Simulation summary

formula	system	method	remark	result
a-InGaZnO$_{4}$	O atom (bonded to 2 In, 1 Ga and 1 Zn; 3.03 Å from the defect) at interstitial H (charge -1; as a hydroxyl; nearest metals Ga at 2.2 Å, Zn at 2.3 Å, Ga at 2.7 Å, Ga at 2.7 Å and In at 3.0 Å)	LAK on r²SCAN geometries	such values missed their lab check; a learned potential made the glass; metals trap two of the electrons, and in HSE06 such forms are almost never as stable as charge +1	C_Q (e²qQ/h) of ¹⁷O 1.71 MHz
amorphous In-Ga-Zn-O (In:Ga:Zn = 3:1:1)	O atom (bonded to 2 In and 1 Zn at 1.97 to 2.26 Å), defect-free quenched configuration #2	LAK on r²SCAN geometries	such values missed their lab check; a learned potential made the glass	C_Q (e²qQ/h) of ¹⁷O 3.17 MHz
a-In-Ga-O (cation ratio In:Ga = 1:1)	O atom (bonded to 3 In and 1 Ga; 3.80 Å from the defect) at interstitial H (charge +1; as a hydroxyl; nearest metals Ga at 2.4 Å, Ga at 2.5 Å, In at 2.5 Å, In at 2.6 Å and Ga at 3.1 Å)	DFT (r2SCAN)	such values missed their lab check; a learned potential made the glass	C_Q (e²qQ/h) of ¹⁷O -1.27 MHz; η$_{Q}$ 0.75
amorphous In-Ga-Zn-O (In:Ga:Zn = 10:1:1)	O atom (bonded to 3 In at 2.07 to 2.09 Å), defect-free quenched configuration #2	DFT (r2SCAN)	such values missed their lab check; a learned potential made the glass	C_Q (e²qQ/h) of ¹⁷O 5.18 MHz; η$_{Q}$ 0.20